We ran HSE06 on r2SCAN geometries on a Ga atom (neighbours O at 1.83, 1.83, 1.84 and 1.87 Å; nearest metal Zn at 3.10 Å; 2.27 Å from the defect) at interstitial H (charge +1; as a hydroxyl; nearest metals Ga at 2.3 Å, Zn at 2.3 Å, Ga at 2.4 Å, Ga at 2.6 Å and Zn at 2.8 Å) in a-GaZnO (Ga:Zn = 1:1) (remark: such values missed their lab check; a learned potential made the glass) and found that its ⁷¹Ga quadrupole coupling constant (C_Q) is 4.9 MHz and its η_Q is 0.61.
We ran rev-vdW-DF2//r2SCAN+rVV10 on tricarbonyl(trimethylenemethane)ruthenium adsorbed on a full inhibitor layer of 3-hexyne (bound by hexyne + H* → C6H11*; 2.7 per nm²) on amorphous MoO3 with 4.1 OH per nm² (a model of molybdenum's native oxide) (1.46 nm² cell) (remark: not checked against measurements; one patch of a glass that a learned potential made) and found that its energy change on adsorption of the intact molecule (negative if bound) is -0.47 eV.
We ran ωB97M-V/SMD//B3LYP-D4 on NH2O⁻-mediated Si–O bond scission in the SiO2 model cluster Si(OH)2F-OSiH3 in water (3 additional explicit H₂O, etchant at 1 mol L⁻¹, associative reaction path) (remark: this method missed its lab check; the change with temperature is unreliable) and found that its Gibbs free energy barrier at 80 °C (largest rise from the reactants or any preceding minimum) is 64.0 kJ/mol and its common logarithm of the transition-state theory (TST) rate per bond per second in 1 molar etchant at 80 °C is 3.4.
When gaseous AlMe3(OH2) (name: aquatrimethylaluminium) is calculated with ωB97M-V//ωB97X-D3(BJ) (remark: more diffuse functions might bind the anion more), the H 1s character of the added electron's orbital in the geometry-optimised anion is 21 %, the Al 3p character of the added electron's orbital in the geometry-optimised anion is 16 %, the O 2s character of the added electron's orbital in the geometry-optimised anion is 7 %, the residual weight of the relaxed anion's extra-electron orbital after projecting out the occupied free-atom shells is 52 % and the r.m.s. radius of the attached electron's orbital in the geometry-optimised anion is 3.2 Å.
When the gas-phase ion-pair formation e⁻ + AsCl2(NHtBu) → AsCl(NHtBu)⁺ + Cl⁻ + e⁻ is calculated with B2GP-PLYP-D3(BJ)//ωB97X-D3(BJ) (remark: not checked against measurements), the thermochemical threshold at 0 K is 6.45 eV.
When Ar migration by the interstitial mechanism in Al3Sc in Pm-3m (at rest Ar takes a site of Al and pushes that atom out, at the highest saddle for diffusion in three dimensions, Ar next to 3 Al and 2 Sc, host Al displaced off the lattice sites) is calculated with r2SCAN, the closest Ar-Al contact is 2.20 Å, the closest Ar-Sc contact is 2.49 Å, the distance from Ar to the nearest ideal Al lattice site (vacant) is 1.08 Å and the jump length of Ar is 4.09 Å.
We ran r2SCAN + defect scattering theory on an O_i center in Al-Sc compound Al2Sc in Fd-3m (remark: not checked against measurements) and found that its residual resistivity per atomic percent in the dilute limit is 25.0 μΩ cm per at.%.
When wurtzite Al0.67Sc0.33N doped with 12.5% La on the cation sites (zero pressure, one Al26Sc16La6N48 SQS) is calculated with r2SCAN+rVV10, the mean Born effective charge of nitrogen at right angles to the c axis is -2.96 e and the mean transverse (Born) effective charge Z*_T of N for displacement and polarization along c is -3.08 e.
When O-vacancy defect in a-In-Ga-Zn-O of metal composition In:Ga:Zn = 4:2:3 (atomic) (168-atom cell, configuration 4) is calculated with DD-PBE0 + transition-state theory with r2SCAN prefactors (remark: a learned potential made the glass; not checked against measurements), the log10(D [cm²/s]) (q = +2, T = 100 °C) is -18.7, the log10(D [cm²/s]) (q = +2, T = 200 °C) is -15.2, the log10(D [cm²/s]) (q = +2, T = 300 °C) is -12.9 and the log10(D [cm²/s]) (q = +2, T = 400 °C) is -11.3.
We ran DD-r2SCAN on a C_i center in monoclinic HfO2 in P21/c (spin magnetic moments of 1 and 0 μB in charge states -3 and -4, respectively, metastable in charge state -3) (remark: one charge is never the lowest (negative U); the same atoms are lower as another defect; an unsure charge correction; the host also self-traps holes; such values missed their lab check) and found that its PL FWHM (0 K, hole capture, initial charge -4) is 0.48 eV.
We ran HSE06 on r2SCAN geometries on an O atom (bonded to 2 In and 1 Zn at 1.94 to 2.10 Å) (the higher in coupling of 2 such) in a-InGaZnO4 (cooling rate 3 K/ps) (pristine structure from quench run 3) (remark: such values missed their lab check; a learned potential made the glass) and found that its ¹⁷O quadrupolar coupling constant C_Q is 6.02 MHz.
When Ti-substituted Pca2₁ ZrO2, 18.8% of cation sites (zero pressure, one Zr26Ti6O64 SQS) is calculated with HSE06 (remark: not checked against measurements), the calculated E_gap (counting any defect levels) is 4.71 eV.
We ran transition-state theory on ωB97M-V//r2SCAN+rVV10 on the reaction O-H* + HfCl4 → O-HfCl3* + HCl at a full inhibitor layer of butanoic acid (bound by nPrCOOH + OH* → C4H7O2* + H2O; 3.4 per nm²), less one molecule per cell, on a-SiO2 slab with 4.1 surface OH per nm² (in-plane cell area 1.45 nm², pressure of the gas 10 Pa) (remark: not checked against measurements; an unconfirmed saddle; one patch of a glass that a learned potential made; the slab has a lower form; with estimated vibrations) and found that its Arrhenius activation energy of the reaction from the adsorbed state at 250 °C is 0.86 eV, its log10 of the forward rate constant from the adsorbed state (s⁻¹) at 250 °C is 4.8, its log k_b (base 10, backward reaction, s⁻¹) at 250 °C is 12.2 and its log10 of the reactive sticking coefficient at 250 °C is 0.0.
When cleavage through a sheet of Cu on Pt sites in the (111) plane of Pt in Fm-3m (3.72 Cu per nm² or 1 per 4 primitive cells of the plane, neutral cell, cut between atomic planes 2.27 Å apart) is calculated with r2SCAN (remark: not checked against measurements; a lower, probably false magnetic state was set aside), the relaxed work of separation W_sep (both surfaces combined) is 3.66 J/m2.
We ran B3LYP-D4/C-PCM on transition state 2 of the Ge(OH)3-SiH3 + OH⁻ reaction in aqueous solution (Ge–Si scission, cluster model of SiGe) (3 further explicit waters, etchant at 1 mol/L, associative path; at this point: Ge-Si breaks) and found that its Ge–Si distance to the leaving group is 3.548 Å and its imaginary-mode frequency ν_i (magnitude) is 65 1/cm.
When an O_C center in diamond (C) (net charge +1, 1 unpaired e⁻, 1E20 defects/cc, temperature 300 K, relaxation-time approx., free-carrier scattering omitted) is calculated with PBEsol (partly with r2SCAN force constants) + T-matrix and Boltzmann transport (remark: the same calculation in r2SCAN missed its lab check on dopants that give free carriers; leaves out scattering by the defect's spin or reorientation; from a small supercell, whose images affect the defect strongly), the frequency at which the cumulative κ_L reaches 50% of its total is 6.2 THz and the MFP at the 50% point of the phonon thermal conductivity accumulation function is 1300 nm.
We ran r2SCAN + transition-state theory with r2SCAN vibrations on the zirconium adatom on the mixed silicon–zirconium termination of CrB-type ZrSi(111) (lowest-energy termination, no surface reconstruction) (remark: this method missed its lab check on pure metals' adatoms; uses lower magnetic states in which it wasn't relaxed; the path runs obliquely to this direction) and found that its log10 of the single-defect diffusivity transverse to [1-10] in cm² s⁻¹ at 300 °C is -7.8, its lg(δD) for surface mass transport, δD in cm³/s, T = 100 °C, across [1-10], stoichiometric crystal is -56.3, its lg(δD) for surface mass transport, δD in cm³/s, T = 300 °C, across [1-10], stoichiometric crystal is -39.7 and its lg(δD) for surface mass transport, δD in cm³/s, T = 400 °C, across [1-10], stoichiometric crystal is -35.1.
When a Zn atom (bonded to 4 O at 1.90 to 2.01 Å) in amorphous In-Ga-Zn oxide (In:Ga:Zn = 2:2:1) (defect-free, quenched sample 2) is calculated with r2SCAN (remark: such values missed their lab check; a learned potential made the glass), the ⁶⁷Zn NQCC (C_Q) is 25.5 MHz and the η_Q is 0.10.
When wurtzite Ga0.75Sc0.25N doped with 12.5% La on the cation sites (cell relaxed to zero stress, single Ga30Sc12La6N48 SQS, all units switched together via the layered hexagonal phase) is calculated with r2SCAN+rVV10, the mean anion displacement relative to the cations is 1.173 Å and the effective anion charge averaged over the switching path is -3.01 e.
When N2(ads) → 2 N(ads) on Ru(0001) with 11.8 preadsorbed O atoms per nm² (surface cell area 1.02 nm²) is calculated with harmonic transition-state theory on optB88-vdW//rev-vdW-DF2 (remark: the same calculation in rev-vdW-DF2 missed its lab check on clean surfaces' barriers), the log10 of the forward rate coefficient in s⁻¹ at 200 °C is -22.0, the log10 of the forward rate coefficient in s⁻¹ at 300 °C is -16.2, the log10 of the forward rate coefficient in s⁻¹ at 400 °C is -12.0, the lg(k_rev/s⁻¹) at 300 °C, site-normalised, unit coverages is -7.4 and the log10 of the reactive sticking coefficient at 300 °C, neglecting site blocking by the layer is -29.5.
When the gas-phase electron-impact dissociative ionization e + Ir(CO)(N2) → Ir(N2)⁺ + CO + 2e is calculated with CCSD(T)//ωB97X-D3(BJ) (remark: not checked against measurements), the thermochemical threshold at 0 K is 11.12 eV.
When Mo in Im-3m (in tension along [210], other stresses relaxed) is calculated with RPBE, the tensile Cauchy stress σ at a strain of 1% is 2.96 GPa, the tensile Cauchy stress σ at a strain of 2.5% is 7.23 GPa, the tensile Cauchy stress σ at a strain of 5% is 13.7 GPa, the tensile Cauchy stress σ at a strain of 7.5% is 18.8 GPa, the tensile Cauchy stress σ at a strain of 10% is 22.5 GPa and the tensile Cauchy stress σ at a strain of 11.2% is 23.5 GPa.
When the gas-phase dissociation Al(NH2) → Al + NH2 is calculated with CCSD(T)//ωB97X-D3(BJ) (remark: not checked against measurements), the bond dissociation energy at 0 K is 4.37 eV.
We ran PBEsol on an uncharged 180° domain wall in an SnS-type monolayer of GeSe (started between two rows, two walls per 10 cells) (remark: not checked against measurements; the walls overlap; the wall may be at a saddle, and functionals differ widely) and found that its wall line energy γ_DW (negative values indicate a preference for stripes) is 31.00 meV/Å and its peak polar displacement between the walls normalised to that of the uniformly polarised layer is 0.85.
When polar orthorhombic (Pca21) HfO2 with Ca on 3.12% of the cation sites and compensating vacancies on 1.56% of the O sites ((001)-oriented film at 0% biaxial strain, single Hf31CaO63 special quasirandom structure, lowest unconstrained polarization-switching path found for 32 formula units) is calculated with r2SCAN (remark: not checked against measurements; the path passes a structure below both polar states), the ferroelectric switching barrier is 35.4 meV per formula unit.
When the reaction GeH4(g) → GeH3* + H* (dissociative adsorption) at the two atoms of one dimer (bare Ge and bare Ge) on clean strained-Ge (001) surface (2×1, −1.5% in-plane strain) (2.48 nm² surface cell) is calculated with r2SCAN+rVV10 (remark: this method missed its lab check on barriers), the forward reaction barrier from the adsorbed state is 0.65 eV, the transition state energy with respect to the isolated reactants is 0.26 eV, the backward reaction barrier is 1.92 eV and the overall barrier height, largest energy difference between any state and a later, higher one is 0.65 eV.
When [Cu(C2H8N2)(H2O)]+ (solvent: water) (trigonal planar, singlet, ligand bound by 2 amine N; ligand, in any protonation state: ethylenediamine) is calculated with ωB97M-V/SMD//B3LYP-D4 with 12 explicit outer waters, the total outer-water charge (IAO) is 0.21 e.
When the gas-phase dissociative ionization e⁻ + WOCl4(AsH3) → WCl4(AsH3) + O⁺ + 2 e⁻ is calculated with r2SCAN-D4//ωB97X-D3(BJ) (remark: not checked against measurements), the thermochemical threshold at 0 K is 19.78 eV.
When a single W adatom on W(110) with Zn in a quarter of its top layer is calculated with r2SCAN+rVV10 (remark: the added element's arrangement is assumed), the shortest interatomic distance to W at the equilibrium adsorption site (lowest in energy) is 2.44 Å, the adatom z coordinate at its ground-state site, with the clean surface's topmost atom at z = 0 is 1.56 Å, the net Bader charge at the lowest-energy adsorption site is -0.20 e and the adatom local spin magnetic moment, magnitude, by Hirshfeld analysis at the energetically most favourable site is 0.00 Bohr magnetons.
When a Vac_Os center in OsSi (osmium silicide) in Pm-3m is calculated with r2SCAN (remark: not checked against measurements; uses lower magnetic states in which it wasn't relaxed), the migration activation volume is 8.2 Å3 and the modulus of the transition state's imaginary vibrational frequency is 3.7 THz.
When a 4-monolayer MoS2 film in the AbA/BcB/CaC/AbA configuration (bottom-up stacking notation, uppercase anions, clamped-ion calculation with symmetric dual-gate doping and 300 K carriers) is calculated with rev-vdW-DF2 with spin-orbit coupling (remark: not checked against measurements), the proportion of carriers residing in layer 1 from the bottom for a total sheet electron density of 0.3×10¹³ cm⁻² is 0.34, the proportion of carriers residing in layer 2 from the bottom for a total sheet electron density of 0.3×10¹³ cm⁻² is 0.40, the proportion of carriers residing in layer 3 from the bottom for a total sheet electron density of 0.3×10¹³ cm⁻² is 0.21, the proportion of carriers residing in layer 4 from the bottom for a total sheet electron density of 0.3×10¹³ cm⁻² is 0.05, the proportion of carriers residing in layer 1 from the bottom for a total sheet electron density of 1×10¹³ cm⁻² is 0.33 and the proportion of carriers residing in layer 2 from the bottom for a total sheet electron density of 1×10¹³ cm⁻² is 0.37.
When the reaction CH3C* → CH2C* + H* on Si-terminated tetragonal MoSi2(112) is calculated with harmonic transition-state theory on rev-vdW-DF2 (remark: this method missed its lab check on barriers; the surface itself rearranges), the lg(k_rev/s⁻¹) at 300 °C, site-normalised, unit coverages is 3.6.